Simulation summary

HSE06 hybrid DFT gives Zr-site W in free-standing 1T-ZrS2 single layer (remark: such sites, shapes and spins missed their lab check) a N_↑ − N_↓ (q = +2) of 0.0 μ_B, a shortest W–S bond length, charge state +2 of 2.27 Å, an atomic charge of W by Bader partitioning, total charge +2 of 2.03 e, a N_↑ − N_↓ (q = +1) of 1 μ_B, a N_↑ − N_↓ (q = 0) of 2 μ_B and a shortest W–S bond length, charge state 0 of 2.45 Å.
LAK on r2SCAN geometries gives a Ga atom (bonded to 4 O; 2.34 Å from the defect) at interstitial H (charge +1; as a hydroxyl; nearest metals Ga at 2.3 Å, In at 2.5 Å, In at 2.8 Å, In at 3.1 Å and Zn at 3.2 Å) in amorphous phase of InGaZnO4 (3 K/ps quench) (remark: such values missed their lab check; a learned potential made the glass) a C_Q(⁷¹Ga) of 16.2 MHz.
scalar-relativistic Hartree-Fock gives an isolated pair of neutral N and Pb atoms (lowest electronic state found, head-on collision, by centre-of-mass energy) (remark: not checked against measurements; lacks spin-orbit coupling, which matters here) a distance of closest approach at 1 eV of 1.865 Å, a distance of closest approach at 3 eV of 1.671 Å, a distance of closest approach at 10 eV of 1.434 Å, a distance of closest approach at 30 eV of 1.205 Å, a distance of closest approach at 100 eV of 0.937 Å and a distance of closest approach at 300 eV of 0.704 Å.
harmonic transition-state theory on rev-vdW-DF2 gives loss of one H atom from adsorbed CH3NH to the surface, forming CH3N* and H*, on Si-terminated Mo5Si3(110) (remark: this method missed its lab check on barriers) a base-10 logarithm of the forward reaction rate constant in s⁻¹ at 200 °C of 1.6, a base-10 logarithm of the forward reaction rate constant in s⁻¹ at 300 °C of 3.6, a base-10 logarithm of the forward reaction rate constant in s⁻¹ at 400 °C of 5.0 and a log10 kb (s⁻¹ per site, unit coverages) at 300 °C of -0.5.